Formula, Space group, Method, Remark, ΔE_mix vs. Fm3̄m SnSe and Fm3̄m MgSe [meV atom⁻¹]
Mg₃SnSe₄, #221, WC, doubtful: the cell and its end members may not have kept one structure, 69.39